formula; symmetry; system; experiment; method; result
HfWRu; #156; -; -; DFT (r2SCAN); "D_calc 15.54 g/cc; E_hull (compound itself excluded from the hull) 159 meV atom⁻¹; atomisation energy per atom 7.29 eV/atom; N(EF) 0.23 per eV per atom"
Ca3Mg2As2S2; #12; -; -; DFT (r2SCAN); "D_calc 3.05 g/cc; E_hull (compound itself excluded from the hull) 137 meV atom⁻¹; atomisation energy per atom 3.96 eV/atom"
Ca3As2; #70; non-spin-polarized; Ca3As2 (phase not stated): density = 3.031 g/cm³ (298 K); r2SCAN+rVV10; "D_calc 2.64 g/cc; atomisation energy per atom 3.76 eV/atom"
WFe3Co8Ga4; #123; -; -; DFT (r2SCAN); "D_calc 9.67 g/cc; E_hull (compound itself excluded from the hull) 54 meV atom⁻¹; atomisation energy per atom 4.61 eV/atom; N(EF) 0.29 per eV per atom"
Fe3Ge2Si; #191; -; -; DFT (r2SCAN); "D_calc 6.67 g/cc; E_hull (compound itself excluded from the hull) 140 meV atom⁻¹; atomisation energy per atom 4.41 eV/atom; N(EF) 0.59 per eV per atom"
RhMo2Te4; P-1; -; -; r2SCAN+rVV10; "D_calc 7.59 g/cc; E_hull (compound itself excluded from the hull) 16 meV atom⁻¹; atomisation energy per atom 4.31 eV/atom; N(EF) 0.50 per eV per atom"
KSbO3; R-3; -; -; DFT (r2SCAN); "D_calc 4.51 g/cc; atomisation energy per atom 4.16 eV/atom"
YCrO3; #161; -; YCrO3 (Pnma): density = 5780 kg/m³; r2SCAN+U; "D_calc 5.65 g/cc; E_hull (compound itself excluded from the hull) 56 meV atom⁻¹"